Calculated properties

We ran HSE06 on r²SCAN+rVV10 geometries on HfO2 (polar orthorhombic, No. 29) doped with Al on 3.12% of cation sites and H on 1.56% of anion sites (σ = 0, Hf31AlO63H SQS (one configuration), homogeneous P reversal through Pbcm, O anions traversing the metal planes) and found that its computed bandgap (at the transition state) is 5.8 eV.
We ran r²SCAN on HSE06 geometries on vanadium on the B site in cubic boron nitride (F-43m) (charge +1, spin 1/2, about D2d symmetry, nucleus: V with 4 N at 1.79 Å, part of the defect and with the most spin) and found that its net spin within the atom's Voronoi cell is 0.923 electrons.
We ran rev-vdW-DF2 on Rh(CH2CHCH2)3* → Rh(CH2CHCH2)2* + CH2CHCH2* on CO/Rh(111) (CO precoverage = 7.6 nm⁻²) (surface cell area 1.57 nm²) (remark: this method missed its lab check on clean surfaces' barriers; an adsorbed state may be short-lived; the path may rise further; only an estimate, as no saddle converged) and found that its reaction barrier measured from the adsorbed reactant is 0.35 eV.
When an N atom (bonded to 1 N at 1.64 Å, 2 Si at 1.78 to 1.82 Å and 1 Ga at 2.06 Å; 2.7 Å from the defect's centre; 1.3 Å into the amorphous Si3N4 from the interface at the Ga face (0001) of GaN) at an N dangling bond (backed by two Si and one Ga) (charge +1; 1.3 Å into the amorphous Si3N4 from the interface at the Ga face (0001) of GaN) in a stack of Si3N4/GaN stack with interfaces on the polar GaN faces is calculated with HSE06 ΔSCF (remark: atoms' shifts narrowly missed their lab check; one small model of the interface; includes a wider rearrangement of the stack; includes this model's interface dipole), the N 1s binding energy shift referenced to the average in the interior of defect-free GaN is 2.05 eV.
We ran HSE06 ΔSCF on r²SCAN+rVV10 geometries on a C atom (in a molecule with no bond to the surface; bonded to 3 H and C; one of 3 alike) of intact adsorbed tBuNH2 on amorphous SiO2 surface at a coverage of 4.1 OH per nm² (adsorption density 0.69 nm⁻²) (remark: not checked against measurements; one small patch, and a learned potential made the glass; the surface is metastable, as it has a lower form; at best metastable, as a reacted form is lower) and found that its core-level C 1s binding-energy shift (relative to C bonded to 3 H and C in gaseous tBuNH2) is -0.32 eV.
We ran r²SCAN+rVV10 on a Br atom (in Br4Ti; bonded to Ti, and to Mo of the surface; one of 2 alike) of reacted TiBr4 (split into Br2Ti (on Mo) and 2 × Br (on Mo)) on bare Mo(110) surface (adsorption density 0.89 nm⁻²) (remark: other products may be lower) and found that its d(Br–Ti) is 2.52 angstrom, its d(Br–Mo_surf) is 2.69 angstrom and its z coordinate relative to the highest non-hydrogen atom of the slab without adsorbate is 2.8 angstrom.
We ran DFT-r2SCAN on a Zn atom (neighbours O at 1.93, 2.02, 2.04 and 2.25 Å; H at 1.82 Å; nearest metal In at 2.80 Å; 1.82 Å from the defect) at an O vacancy with one H 2.2 Å away (charge -1; as H on metal; the missing O was bonded to 1 In, 1 Ga and 2 Zn; the metals nearest to the vacant site are Ga at 1.7 Å, Zn at 1.8 Å, Zn at 2.3 Å, In at 2.4 Å and Zn at 2.9 Å) in amorphous phase of InGaZnO4 (3 K/ps quench) (remark: not checked against measurements; a learned potential made the glass; metals trap two of the electrons, and in HSE06 such forms are almost never as stable as charge +1; without the cell's charged background, about 0.2 eV higher per unit of positive charge; with the core hole its sign may differ) and found that its initial-state Zn 1s binding energy relative to the average for zinc in the defect-free film is 0.27 eV and its initial-state chemical shift of the Zn 1s XPS binding energy from the same atom's defect-free value is 0.13 eV.
When cubic aluminium arsenide (F-43m) (biaxial tension, εxx = εyy, σzz = 0, z ⊥ (111)) is calculated with DFT-PBEsol (remark: not checked against measurements), the biaxial σ_ideal (true stress, first peak) is 13.8 GPa and the biaxial engineering strain at peak stress is 22 %.
When wurtzite-type ZnS with magnesium substituted on 16.7% of the cation sites (zero stress, single Zn40Mg8S48 SQS, homogeneous polarization switching via the nonpolar h-BN-like phase) is calculated with r²SCAN+rVV10 (remark: this method missed its lab check; real films switch at far lower fields), the intrinsic coercive field from the maximum slope of the switching path, forward is 33.6 MV/cm and the intrinsic switching field from the maximum slope of the energy path, backward is 33.5 MV/cm.
We ran DFT-r2SCAN on the Al_Ga–Va_O center in β-gallia (with the Ga site 6-coordinated by O (⟨d⟩ = 2.00 Å) and the O site 3-coordinated by Ga (⟨d⟩ = 1.87 Å), net spin moment 1 μ_B at q = +1, 0 μ_B at q = 0, q = +1 metastable) (remark: one charge is never the lowest (negative U); the pair isn't bound at some charges; the host also self-traps holes; from an extrapolated curve; such barriers missed their lab check, and real ones can be far lower) and found that its classical hole trapping barrier from configuration-coordinate potential energy curves, defect charge 0 before capture is 0.00 eV.
When the aqueous B(OH)F-OSi(OH)3 + H2O reaction with H3PO4 assistance (B-O cleavage, borosilicate glass cluster model) (plus 3 explicit H2O, etchant conc. 1 M, proceeding associatively) is calculated with LC-ωPBE-D3(BJ)/SMD//B3LYP-D4 (remark: this method missed its lab check), the free energy of the H-transfer transition state TS3 relative to the isolated reactants at 25 °C is 27.3 kJ/mol and the G(INT3, adduct) − G(separated reactants) at 25 °C is 21.2 kJ/mol.
We ran harmonic transition-state theory on RPBE//rev-vdW-DF2 on H elimination from adsorbed Ru(dmpd)2, Ru(dmpd)2* → Ru(CH3C(CH)CHC(CH2)CH3)(dmpd)* + H*, on Ru(10-15) at a NH precoverage of 5.9 nm⁻² (1.69 nm² cell, dmpd: 2,4-dimethylpentadienyl) (remark: the layer rearranges into a higher form than its reference, and a lower one may exist; the search may have missed a lower arrangement of the layer; may be too fast, as any rise to the separated fragments isn't counted) and found that its base-10 logarithm of the reaction probability per incident gas molecule at 300 °C, if not blocked by the layer is -23.3.
We ran DFT-HSE06 on La on Hf's site near the interface of amorphous HfO2 on amorphous InGaZn4O7 (0.8 Å into the amorphous HfO2 from interface 1, at a site bonded to 5 O) (remark: one site in one model; a metastable level; this method missed its lab check; includes rebonding) and found that its vertical transition level relative to the a-InGaZn4O7 valence band maximum, q = 0 → -1 is 3.00 eV, its reorganisation energy released in charge state -1 after vertical charge transition from 0 is 1.85 eV and its mass-weighted distortion ΔQ (0/-1) is 14.7 amu^½ Å.
When the etch step (*Si)2(*SiH)SiF + HF(g) → (*Si)(*SiH)SiF2 + *SiH (HF breaking the Si-Si back bond; doped with P; P in place of a subsurface Si, two bonds from the site) on Si(100)-2×1 with the dangling bond of every dimer atom saturated by one H (1.18 nm² surface cell) is calculated with r²SCAN+rVV10 (remark: a state is metallic, and so sensitive to the k-mesh), the barrier ZPE correction (referenced to the adsorbed initial state) is -0.16 eV, the ΔZPE (separated reactants → TS) is -0.09 eV and the zero-point energy term in the adsorption energy of the pre-reaction complex is 0.07 eV.
When the O_N–Ti_Al center in wurtzite aluminium nitride (charge -1, spin 3/2, about C1 symmetry, nucleus: Ti with 3 N at 2.06 to 2.21 Å and 1 O at 2.16 Å, part of the defect and with the most spin) is calculated with DFT-HSE06 (remark: transition-metal guests' couplings missed their lab check; much of the isotropic part may be the PAW potential's error; the orbital term is left out, and may be large), the isotropic part of the ⁴⁷Ti hyperfine tensor is 8.34 MHz.
When wurtzite-structure AlN containing 4.17 at.% strontium and 4.17 at.% titanium relative to total cations (zero stress, single Al44Sr2Ti2N48 SQS, homogeneous polarization switching via the nonpolar h-BN-like phase) is calculated with DFT-r2SCAN (remark: the same calculation in r2SCAN+rVV10 missed its lab check; real films switch at far lower fields), the intrinsic coercive field from the maximum slope of the switching path, forward is 30.4 MV/cm and the intrinsic switching field from the maximum slope of the energy path, backward is 31.0 MV/cm.
We ran PBEsol on HSE06 geometries on the N_O–Va_Al center in θ-aluminium oxide (C2/m) (charge -1, spin 1/2, on the Al site with 4 O at a mean 1.77 Å and the O site with 3 Al at a mean 1.79 Å, about C1 symmetry, nucleus: O with 4 Al at 1.90 to 1.95 Å, 2.59 Å from the atom with the most spin) (remark: this charge is never the stable one) and found that its isotropic ¹⁷O hyperfine constant A_iso is -8.59 MHz, its anisotropic part b of the ¹⁷O hyperfine interaction (A∥ = a_iso + 2b) is -4.21 MHz, its ¹⁷O NQCC is 2.57 MHz and its net spin within the atom's Voronoi cell is 0.025 electrons.
We ran PBEsol ΔSCF on r²SCAN+rVV10 geometries on an N atom (in C12H29N3Ta; bonded to 2 C and Ta, and to Hf of the surface) of the adsorbed product of the step O-H* + Ta(NtBu)(NEt2)3 → O-Ta(NtBu)(NEt2)2* + HNEt2 on surface-hydroxylated m-HfO2(001) (7.6 OH_br/nm²) (adsorption density 0.95 nm⁻²) (remark: not checked against measurements; the product may have lower forms) and found that its ΔEB(N 1s) w.r.t. N bonded to 2 C and Ta in gas-phase Ta(NtBu)(NEt2)3 is -0.10 eV.
When gaseous RhCl(CO)2 (name: dicarbonylchlororhodium) is calculated with G0W0@ωB97X-D3(BJ)//ωB97X-D3(BJ) (remark: not checked against measurements), the vertical ionization energy from occupied level 1 (counted from the HOMO, degenerate levels as one) is 9.5 eV, the vertical ionization energy from occupied level 2 (counted from the HOMO, degenerate levels as one) is 9.8 eV, the vertical ionization energy from occupied level 3 (counted from the HOMO, degenerate levels as one) is 10.3 eV, the vertical ionization energy from occupied level 4 (counted from the HOMO, degenerate levels as one) is 10.7 eV, the vertical ionization energy from occupied level 5 (counted from the HOMO, degenerate levels as one) is 11.7 eV and the vertical ionization energy from occupied level 6 (counted from the HOMO, degenerate levels as one) is 11.8 eV.
We ran r²SCAN+rVV10 on Hf0.5Zr0.5O2 (polar orthorhombic, No. 29) doped with Sr and Ta on 6.25% and 12.5% of the cation sites respectively (fully relaxed, single Hf13Zr13Ta4Sr2O64 SQS) and found that its ECN of Sr is 6.9, its mean bond distance of Sr to its bonded neighbours is 2.394 angstrom, its ECN of O is 3.2 and its mean bond distance of O to its bonded neighbours is 2.125 angstrom.
When the aqueous cleavage of the Ge-Ge bond of GeH(GeH3)2-GeH3 (a cluster model of germanium) by HF with H3O⁺ (3 additional explicit solvent waters, etchant standard state 1 mol/L, etchant pieces together from the start, dissociative) is calculated with ωB97M-V/C-PCM//B3LYP-D4 (remark: this method missed its lab check; a structure keeps a stray imaginary mode), the Gibbs free energy of the reactant complex relative to the separated reactants at 25 °C is 54.0 kJ/mol.
When the reaction O-Zr(C5H5)(NMe2)2* + H2O → O-Zr(C5H5)(NMe2)(OH)* + HNMe2 (co-reactant's ligand exchange; following O-H* + ZrCp(NMe2)3 → O-Zr(C5H5)(NMe2)2* + HNMe2; the grafted Zr is bonded to two O and one OH of the surface) on hydroxylated monoclinic ZrO2(001), with 7.5 bridging OH per nm² (1.07 nm² cell) is calculated with transition-state theory on rev-vdW-DF2//r²SCAN+rVV10 (remark: r2SCAN+rVV10 missed its lab check on barriers; a higher saddle may lie on the way; the barrier may be largely the molecule's release from another site), the decadic logarithm of the rate of passage over the barrier (s⁻¹ per empty site) starting from gas at 1 Torr and 100 °C is 0.6, the decadic logarithm of the rate of passage over the barrier (s⁻¹ per empty site) starting from gas at 1 Torr and 200 °C is 0.9, the decadic logarithm of the rate of passage over the barrier (s⁻¹ per empty site) starting from gas at 1 Torr and 300 °C is 1.1, the decadic logarithm of the rate of passage over the barrier (s⁻¹ per empty site) starting from gas at 1 Torr and 400 °C is 1.2, the decadic logarithm of the unimolecular rate constant (s⁻¹) for reaction of the adsorbed complex at 100 °C is 1.5 and the decadic logarithm of the unimolecular rate constant (s⁻¹) for reaction of the adsorbed complex at 200 °C is 3.9.
When one impact of a neutral 25 eV Ar atom on β-phase Si3N4(0001) with F at 6.0 per nm² and NH at 6.0 per nm² (θ = 0°, impact point 0.1 Å from the uppermost Si atom, impact parameter 0.93 Å to an F at +1.1 Å and 0.10 Å to an Si at −0.1 Å relative to the top, Ts = 0 K, at the instant of maximum projectile force) is calculated with PBEsol on r²SCAN geometries (remark: not checked against measurements; one trajectory, not a mean), the E_pot − E_pot(slab at rest, projectile at ∞) is 6.40 eV.
We ran DFT-r2SCAN on the point defect Au_Ga in 3C-gallium monophosphide (most stable configuration of each charge state) (remark: not checked against measurements) and found that its relaxation volume (charge state -1, electron reservoir at the VBM) is 2.4 Å^3, its relaxation volume (charge state -1, electron reservoir at the CBM) is 5.5 Å^3, its (dE_f/dε_∥)_min over orientations, (001) biaxial strain, tension positive, q = -1, EF = E_VBM is -87 meV/%, its upper bound over defect orientations of the formation energy change per unit tensile biaxial strain in the (001) plane, charge -1, Fermi level at VBM is 21 meV/%, its rate of change of the formation energy with uniaxial-stress tensile strain along [110], q = -1, Fermi energy at the valence band edge, lowest value over orientations is -43 meV/% and its max ∂E_form/∂ε for [110] uniaxial stress, tension positive, maximum taken over orientations, charge state q = -1, εF = VBM is 10 meV/%.
When an ordered monolayer of the thiol C11H24S (R-SH → RS* + H*, R = undecyl, H* on a surface anion) on clean rutile TiO2(110) (2.61 molecules/nm², 1 per cell) is calculated with rev-vdW-DF2 (remark: this kind of calculation missed its lab check; sensitive to the slab's thickness; such changes were mostly too negative), the work function shift ΔΦ on coating (vacuum-level step, excluding band bending) is -0.68 eV.
When a neutral Hf atom interacting with a neutral Hg atom in vacuum (pair potential normalized to the Coulomb repulsion of the bare nuclei, lowest electronic state obtained) is calculated with scalar-relativistic r²SCAN (remark: not checked against measurements), the V(r)/[Z₁Z₂e²/(4πε₀r)] at a separation of 1 Å is 0.00378.
When the reaction SiHCl3* → SiHCl2* + Cl* on Si-terminated TaSi2(10-12) precovered with 7.9 CH3 per nm² (1.53 nm² cell) is calculated with harmonic transition-state theory on r²SCAN+rVV10//rev-vdW-DF2 (remark: the same calculation in rev-vdW-DF2 missed its lab check on clean surfaces' barriers; the surface itself rearranges; the layer has a lower arrangement that the search missed; the barrier may be too high, as the path starts above the reactants' lowest state; the layer rearranges into a higher form than its reference, and a lower one may exist; the barrier may be too low, as DFT didn't follow the whole path), the log10 of the forward rate coefficient in s⁻¹ at 200 °C is -8.8, the log10 of the forward rate coefficient in s⁻¹ at 300 °C is -5.0 and the log10 of the forward rate coefficient in s⁻¹ at 400 °C is -2.3.
When the reaction 5/2 AlH3(N(CH3)3)(g) + 1/4 [CuCl]4(g) → CuAl2(s) + 1/2 AlHCl2(g) + 5/2 N(CH3)3(g) + 7/2 H2(g) is calculated with RPBE//rev-vdW-DF2 (remark: this method missed its lab check, putting depositions too far uphill), the reaction energy without zero-point or thermal corrections is -1.72 eV, the ΔrG at 200 °C, pi = 1 bar for every gas is -4.00 eV, the ΔrG at 300 °C, pi = 1 bar for every gas is -4.44 eV and the ΔrG at 400 °C, pi = 1 bar for every gas is -4.88 eV.
When the etch step (*Ge)2(*GeBr)GeBr + HCl(g) → (*Ge)2GeBrCl + *GeHBr (HCl breaking the Ge-Ge dimer bond) on Ge(100)-2×1 with the dangling bond of every dimer atom saturated by one Br (1.28 nm² surface cell) is calculated with transition-state theory on HSE06-D3(BJ)//r²SCAN+rVV10 with a ωB97M-V cluster correction (remark: r2SCAN+rVV10 missed its lab check on barriers), the log base 10 of the number of barrier crossings per second per open site from the gas at 25 °C and 1 Torr is -29.6, the log base 10 of the number of barrier crossings per second per open site from the gas at 250 °C and 1 Torr is -15.6, the log base 10 of the number of barrier crossings per second per open site from the gas at 600 °C and 1 Torr is -8.0, the decadic logarithm of the barrier-crossing rate constant in s⁻¹ from the adsorbed state at 25 °C is -23.3 and the decadic logarithm of the barrier-crossing rate constant in s⁻¹ from the adsorbed state at 250 °C is -8.4.
When an O atom (bonded to 2 In and 2 Zn; 3.77 Å from the defect) at interstitial H (charge -1; as a hydroxyl; nearest metals Zn at 2.3 Å, Zn at 2.4 Å, Zn at 2.5 Å, In at 2.9 Å and Zn at 2.9 Å) in amorphous In-Ga-Zn oxide (In:Ga:Zn = 5:1:6) is calculated with HSE06 on r²SCAN geometries (remark: such values missed their lab check; a learned potential made the glass; it may ionize in a larger cell; metals trap two of the electrons, and in HSE06 such forms are almost never as stable as charge +1; includes a lasting rearrangement of the glass), the NQCC C_Q for ¹⁷O is 3.98 MHz.
We ran r²SCAN+rVV10//rev-vdW-DF2 on the reaction WH2Cp2* → WHCp2* + H* on W(110) (remark: the same calculation in rev-vdW-DF2 missed its lab check; an adsorbate's ring lies on the surface, and has nearly left its metal; it probably has a faster way to split) and found that its reaction barrier measured from the adsorbed reactant is 0.20 eV.
When Cl on S's site in galena (PbS) (Fm-3m) (with the pure elements as reservoirs) is calculated with DFT-HSE06 (remark: not checked against measurements), the energy of defect formation with the Fermi level at the gap centre is -0.72 eV, the equilibrium charge state for a mid-gap Fermi level is 1 e and the E_f(q = +1, EF = E_VBM) is -1.12 eV.